Relaxed structures from a DFT study of the etch step CH3F(g) → CH3 (on 1 As) + F (on 1 In) (CH3F breaking its C-F bond) on bare InAs(110)

They can include metastable forms, forms that only their symmetry keeps from distorting, and reference structures, such as a clean host or a free molecule. Many lattices were held, and may come from another functional. Learned potentials proposed many of the starting structures, and made any amorphous part.

A slab (30 As, 1 C, 1 F, 3 H and 30 In atoms), relaxed in r2SCAN+rVV10 with the first 24 atoms held:
65
Lattice="12.9027 0 0 0 12.1648 0 0 0 25" pbc="T T F"
As 2.15 1.718 6.001
As 6.451 1.719 6
As 10.752 1.718 6.001
As 2.151 7.801 6
As 6.451 7.801 6
As 10.752 7.801 6
In 0 0.429 6.724
In 4.301 0.43 6.723
In 8.601 0.43 6.723
In 0 6.512 6.723
In 4.301 6.512 6.723
In 8.602 6.512 6.723
In 2.15 3.001 8.326
In 6.451 3 8.326
In 10.753 3.001 8.326
In 2.151 9.083 8.326
In 6.451 9.083 8.326
In 10.752 9.083 8.326
As 0 4.536 8.421
As 4.301 4.535 8.42
As 8.602 4.535 8.42
As 0 10.617 8.421
As 4.301 10.618 8.421
As 8.602 10.618 8.421
As 10.75 1.545 10.563
As 2.152 1.55 10.567
As 6.452 1.552 10.565
In 0 6.077 10.567
In 4.304 6.075 10.568
In 8.6 6.078 10.567
As 2.152 7.625 10.563
As 6.451 7.632 10.566
As 10.752 7.628 10.561
In 0.002 12.162 10.567
In 4.302 12.163 10.564
In 8.597 12.159 10.569
As 0.006 4.53 12.709
As 4.304 4.528 12.713
As 8.6 4.538 12.713
As 0.001 10.613 12.711
As 4.302 10.626 12.7
As 8.6 10.618 12.717
In 2.155 2.99 12.815
In 6.455 2.993 12.812
In 10.752 3.006 12.796
In 2.16 9.087 12.792
In 6.444 9.088 12.803
In 10.751 9.083 12.792
In 8.601 0.436 14.413
In 12.901 0.43 14.404
In 4.311 6.508 14.405
In 8.602 6.517 14.41
In 12.897 6.511 14.4
In 4.313 0.375 14.473
As 2.152 1.707 15.137
As 6.455 1.723 15.134
As 10.755 1.724 15.127
As 2.151 7.793 15.119
As 6.451 7.807 15.137
As 10.756 7.811 15.13
F 4.349 10.973 16.374
H 2.373 10.698 16.777
C 3.308 10.81 17.324
H 3.539 9.908 17.887
H 3.301 11.697 17.956

A slab (30 As, 1 C, 1 F, 3 H and 30 In atoms), relaxed in r2SCAN+rVV10 with the first 24 atoms held:
65
Lattice="12.9027 0 0 0 12.1648 0 0 0 25" pbc="T T F"
As 2.15 1.718 6.001
As 6.451 1.719 6
As 10.752 1.718 6.001
As 2.151 7.801 6
As 6.451 7.801 6
As 10.752 7.801 6
In 0 0.429 6.724
In 4.301 0.43 6.723
In 8.601 0.43 6.723
In 0 6.512 6.723
In 4.301 6.512 6.723
In 8.602 6.512 6.723
In 2.15 3.001 8.326
In 6.451 3 8.326
In 10.753 3.001 8.326
In 2.151 9.083 8.326
In 6.451 9.083 8.326
In 10.752 9.083 8.326
As 0 4.536 8.421
As 4.301 4.535 8.42
As 8.602 4.535 8.42
As 0 10.617 8.421
As 4.301 10.618 8.421
As 8.602 10.618 8.421
As 2.149 7.599 10.531
As 2.155 1.548 10.567
As 6.459 1.546 10.559
As 10.74 1.529 10.555
In 4.322 6.079 10.559
In 8.596 6.071 10.572
In 12.883 6.079 10.556
As 6.459 7.64 10.576
As 10.743 7.634 10.573
In 8.592 12.139 10.584
In 0.001 12.159 10.58
In 4.31 12.162 10.574
As 0.013 4.467 12.649
In 2.196 9.181 12.641
As 4.314 4.503 12.685
As 8.582 4.52 12.708
As 4.319 10.698 12.735
In 6.447 2.929 12.837
In 10.731 2.973 12.79
In 6.417 9.119 12.803
In 10.753 9.101 12.799
As 0.001 10.638 12.757
As 8.597 10.627 12.759
In 2.186 2.925 12.856
In 4.532 6.405 14.419
In 12.689 6.367 14.363
In 8.587 6.49 14.405
In 0.035 0.475 14.46
In 8.582 0.457 14.468
As 2.143 7.513 14.75
In 4.316 0.213 14.802
As 10.758 1.738 15.136
As 2.174 1.738 15.185
As 6.449 1.74 15.171
As 10.721 7.814 15.158
As 6.5 7.86 15.184
H 1.094 9.278 16.216
H 2.881 9.461 16.232
F 4.303 10.925 16.203
C 2.049 8.752 16.28
H 2.088 8.178 17.205

A slab (30 As, 1 C, 1 F, 3 H and 30 In atoms), relaxed in r2SCAN+rVV10 with the first 24 atoms held:
65
Lattice="12.9027 0 0 0 12.1648 0 0 0 25" pbc="T T F"
As 2.15 1.718 6.001
As 6.451 1.719 6
As 10.752 1.718 6.001
As 2.151 7.801 6
As 6.451 7.801 6
As 10.752 7.801 6
In 0 0.429 6.724
In 4.301 0.43 6.723
In 8.601 0.43 6.723
In 0 6.512 6.723
In 4.301 6.512 6.723
In 8.602 6.512 6.723
In 2.15 3.001 8.326
In 6.451 3 8.326
In 10.753 3.001 8.326
In 2.151 9.083 8.326
In 6.451 9.083 8.326
In 10.752 9.083 8.326
As 0 4.536 8.421
As 4.301 4.535 8.42
As 8.602 4.535 8.42
As 0 10.617 8.421
As 4.301 10.618 8.421
As 8.602 10.618 8.421
As 2.153 1.545 10.563
As 6.451 1.547 10.565
As 10.754 1.54 10.562
In 4.3 6.077 10.567
In 8.602 6.076 10.566
In 12.901 6.078 10.567
As 2.15 7.63 10.566
As 6.452 7.629 10.565
As 10.751 7.63 10.564
In 0.005 12.155 10.57
In 4.303 12.156 10.57
In 8.6 12.158 10.569
As 0.003 4.532 12.708
As 4.3 4.525 12.707
As 8.601 4.521 12.703
As 0.007 10.611 12.717
As 4.306 10.624 12.711
As 8.603 10.617 12.72
In 2.148 2.989 12.804
In 6.448 2.989 12.809
In 10.758 2.997 12.794
In 2.165 9.084 12.804
In 6.449 9.084 12.8
In 10.755 9.083 12.8
In 0.009 0.428 14.413
In 8.608 0.441 14.408
In 0.005 6.507 14.406
In 4.296 6.499 14.405
In 8.616 6.497 14.396
In 4.292 0.381 14.481
As 2.147 1.729 15.134
As 6.452 1.716 15.135
As 10.761 1.723 15.131
As 2.154 7.798 15.137
As 6.458 7.777 15.12
As 10.755 7.797 15.131
F 4.261 11.019 16.414
H 6.204 10.499 16.732
C 5.345 10.836 17.313
H 5.534 11.793 17.798
H 5.033 10.073 18.023
